- CsCd2AlTe4 in P2: r2SCAN volume 44 A^3/atom
- Fe7Co9 in Pm-3m: r2SCAN maximum local magnetic moment 3.08 μ_B, saturation magnetization 2.41 T, magnitude of the spin polarisation of the Fermi-level density of states 58 %, energy of the lowest non-ferromagnetic order relative to the ferromagnetic state 73 meV per magnetic atom
- BaPd2P2 in P4/mmm: r2SCAN magnetic moment 0.0 μB/atom
- CsMnCrI6 in C2: r2SCAN+U volume 41 A^3/atom
- Ba3CaMg2Ge3 in P2_1/m: PBE ΔEf -0.5 eV atom⁻¹
- CaTi2O5 in Pmmn: r2SCAN ΔEf -3.4 eV atom⁻¹
- Ca2MnAs2 in Cmc21: r2SCAN calculated smallest direct gap 1.55 eV
- DyAgAs2 in P4/nmm: r2SCAN (remark: 4f moments left out) magnetic moment 0.0 μB/atom
- Y-211 (Y211): r2SCAN G 71 GPa, modulus of elasticity in tension 180 GPa; vs lab value: Young's modulus 213 GPa
- Cd3SeO6 in R3, start: r²SCAN: G0W0@r2SCAN smallest vertical quasi-particle gap at the G₀W₀ level with an r²SCAN reference 2.07 eV, energy of the minimum direct gap above Eg in r²SCAN-based G₀W₀ 0.05 eV
- NaFeP in P4/nmm: r2SCAN calculated electronic band gap 0.2 eV
- Lu3Ni6Si2 in Im-3m: r2SCAN ΔEf -0.7 eV atom⁻¹